First-principles data

ZrMn$_2$As$_2$ [I4/mmm] / PBEsol+SOC / average DOS within approximately ±0.2 eV of the Fermi level 0.775 states/eV per atom / largest on-site spin moment 2.484 μ_B / largest absolute orbital contribution to an atom's magnetic moment 0.027 μ_B